First-principles data

| crystal | symmetry | system | experimental value | theory | remark | result |
|---|---|---|---|---|---|---|
| A15 trivanadium silicide | - | - | - | PBE | - | density of electronic states g(E) within roughly 0.2 eV on either side of the Fermi level 1.529 states/eV per atom |
| rocksalt titanium nitride | - | at 2.5 GPa | - | WC | - | density of electronic states g(E) within roughly 0.2 eV on either side of the Fermi level 0.401 states/eV per atom; ⟨v_F⟩ 7.332 10⁵ m/s |
| YLiGe | P63mc | - | - | PBE | - | density of electronic states g(E) within roughly 0.2 eV on either side of the Fermi level 0.186 states/eV per atom |
| hcp Ag | P63/mmc | started as hcp | - | PBE+D3(BJ) | - | density of electronic states g(E) within roughly 0.2 eV on either side of the Fermi level 0.278 states/eV per atom; ⟨v_F⟩ 13.48 10⁵ m/s; total energy with respect to the face-centered cubic phase 4.87 meV/atom |
| RhCuAg₂ | P4/mmm, #123 | - | - | WC | - | density of electronic states g(E) within roughly 0.2 eV on either side of the Fermi level 0.838 states/eV per atom; ⟨v_F⟩ 3.814 10⁵ m/s; spin polarization around the Fermi energy -26.93 %; max. atomic spin moment m_s 0.377 μB |
| β-tin | I4₁/amd, #141 | at 1.5 GPa | Sn (I41/amd) at ambient pressure: C13 = 44 GPa (single crystal, ultrasonic); Sn (white tin, I41/amd) at ambient pressure: C12 = 61.56 GPa (single crystal, 288 K); Sn (β (body-centered tetragonal), I41/amd) at ambient pressure: C11 = 73.4 GPa, C33 = 90.7 GPa | PBEsol | - | density of electronic states g(E) within roughly 0.2 eV on either side of the Fermi level 0.456 states/eV per atom; ⟨v_F⟩ 13.10 10⁵ m/s; c11 74.73 GPa; c12 79.24 GPa; c13 38.14 GPa; c33 109.5 GPa |
| ordered Hf₀.₂₅Zr₀.₂₅Ti₀.₅N | P4mm, #99 | - | - | r²SCAN | - | density of electronic states g(E) within roughly 0.2 eV on either side of the Fermi level 0.390 states/eV per atom |
| NbTa₂CN₂ | P6̄m2, #187 | - | - | r²SCAN | - | density of electronic states g(E) within roughly 0.2 eV on either side of the Fermi level 0.390 states/eV per atom; G_VRH 216.8 GPa; VRH Young's modulus 533.0 GPa; c11 608.1 GPa; c12 201.4 GPa; c13 127.9 GPa |
| HfZr₂N₃ | I4/mmm, #139 | - | - | PW91 | - | density of electronic states g(E) within roughly 0.2 eV on either side of the Fermi level 0.312 states/eV per atom |
| Al2Ge | I4/mcm | on the lattice of Hf2Ge | - | PBE | - | density of electronic states g(E) within roughly 0.2 eV on either side of the Fermi level 0.421 states/eV per atom |
| Sc₂In | P6₃/mmc, #194 | - | - | RPBE | - | density of electronic states g(E) within roughly 0.2 eV on either side of the Fermi level 1.401 states/eV per atom |
| L12 trinickel silicide | - | at 6 GPa | - | r²SCAN | doubtful | density of electronic states g(E) within roughly 0.2 eV on either side of the Fermi level 0.455 states/eV per atom |
| TaW₂ | I4/mmm, #139 | - | - | PBEsol | - | density of electronic states g(E) within roughly 0.2 eV on either side of the Fermi level 0.375 states/eV per atom; ⟨v_F⟩ 8.116 10⁵ m/s; G_VRH 128.7 GPa; VRH Young's modulus 335.7 GPa; c11 480.0 GPa; c12 189.3 GPa |
| full-Heusler LiIrGa₂ | - | at 3 GPa | - | optB88-vdW | - | density of electronic states g(E) within roughly 0.2 eV on either side of the Fermi level 0.386 states/eV per atom; ⟨v_F⟩ 8.202 10⁵ m/s |
| CuAl2-type CuIn2 | I4/mcm | - | - | PW91 | - | density of electronic states g(E) within roughly 0.2 eV on either side of the Fermi level 0.363 states/eV per atom |
| VNbCS | R3m, #160 | - | - | WC | - | density of electronic states g(E) within roughly 0.2 eV on either side of the Fermi level 0.534 states/eV per atom; ⟨v_F⟩ 3.515 10⁵ m/s |